{"compound": "Fe4Co3", "space_group": "R-3m", "system": "(10-11) surface, 10.1 Å film", "method": "PBEsol", "net spin moment [μB/atom]": 2.28}
{"compound": "tetragonal TiPt3", "space_group": "I4/mmm", "method": "OFR2", "D(E) averaged from about 0.2 eV below to about 0.2 eV above E_F [states/eV per atom]": 0.578, "Fermi-surface average of v_F [10⁵ m/s]": 3.539}
{"compound": "LiFeSn2O6", "space_group": "C2/c", "method": "r2SCAN+rVV10", "remark": "not the ground state", "highest spin moment of any atom [μB]": 4.033}
{"compound": "hexagonal Ti2Si", "space_group": "P6_3/mmc", "system": "(10-10) surface plane, thickness t = 11.4 Å", "method": "LDA", "vacuum work function [eV]": 4.23}
{"compound": "tetragonal Ta5W4Pt", "space_group": "P4/mmm", "system": "(1 1 0) surface plane, thickness t = 6.9 Å", "method": "PBEsol", "D(E) averaged from about 0.2 eV below to about 0.2 eV above E_F [states/eV per atom]": 0.947}
{"compound": "monoclinic Mo8P5", "space_group": "Pm", "system": "neutral Mo vacancy (V_Mo) (site 5 of 8), supercell size: 26 atoms", "method": "r2SCAN", "average nearest-neighbor outward relaxation at the defect site [Å]": -0.115, "maximum host-atom displacement [Å]": 0.152}
{"compound": "tetragonal Mn2FeCo2Ni7", "space_group": "P4mm", "method": "r2SCAN", "D(E) averaged from about 0.4 eV below to about 0.4 eV above E_F [states/eV per atom]": 0.687, "spin polarization P close to the Fermi level [%]": -46.78, "highest spin moment of any atom [μB]": 3.618}
{"compound": "Ni4Zn", "system": "(110) film, ~12 Å thick ({210} of the parent cubic lattice)", "method": "HSE06", "computed bandgap [eV]": 0.00}
{"compound": "tetragonal Ge2Si", "space_group": "I4_1/amd", "system": "(1 0 1) surface plane, 11.6-Å-thick slab passivated with hydrogen", "method": "GLLB-SC", "computed bandgap [eV]": 1.56}
{"compound": "monoclinic In3GaAl2P6", "space_group": "Cm", "system": "neutral Al vacancy (V_Al) (site 1 of 2), 36-atom supercell, referenced to the pure elements", "method": "r2SCAN", "formation energy E_f [eV]": 4.42}
{"compound": "B2 PdAl", "space_group": "Pm-3m", "system": "W replacing Pd (W_Pd), 1/16 substitution", "method": "SOGGA11", "D(E) averaged from about 0.4 eV below to about 0.4 eV above E_F [states/eV per atom]": 0.363}
{"compound": "monoclinic AsP", "space_group": "P2/m", "method": "PBEsol+D3(BJ)", "D(E) averaged from about 0.2 eV below to about 0.2 eV above E_F [states/eV per atom]": 0.173}
{"compound": "triclinic Y5CS5", "space_group": "P-1", "system": "neutral interstitial C (C_i), 33-atom supercell, referenced to the pure elements", "method": "r2SCAN", "formation energy E_f [eV]": -0.39}
{"compound": "orthorhombic Sc2Ga3AlN6", "space_group": "Cmmm", "method": "r2SCAN", "electron band mass [m_0]": 0.27}
{"compound": "monoclinic Sc3In3Ga2N8", "space_group": "C2/m", "system": "neutral antisite Ga on the In sublattice (Ga_In) (site 1 of 2), 48-atom supercell, referenced to the pure elements", "method": "HSE06", "remark": "doubtful: it includes the strain energy of another functional's geometry", "formation energy E_f [eV]": -0.64}
{"compound": "tetragonal Au2Cu", "space_group": "I4/mmm", "system": "(0 0 1) surface plane, thickness t = 11.4 Å", "method": "EAM (force field)", "surface formation energy [J/m^2]": 1.15}